Simulation summary

When an O atom (neighbours Zn at 1.92 Å (which has 3 O), Zn at 2.07 Å (5 O), In at 2.15 Å (5 O), In at 2.18 Å (4 O); 2.98 Å from the defect) at interstitial H (charge -1; as H on metal; nearest metals In at 1.7 Å, Ga at 3.1 Å, Ga at 3.5 Å, Zn at 3.7 Å and Ga at 3.7 Å) in low-density a-InGaZnO<sub>4</sub> (ρ = 5.24 g/cm³) is calculated with r²SCAN ΔSCF (remark: not checked against measurements; a learned potential made the glass; usually not the lowest form at this charge; without the cell's charged background, about 0.2 eV higher per unit of positive charge), the core-level O 1s binding-energy shift (relative to its element's mean in the defect-free film) is 0.24 eV.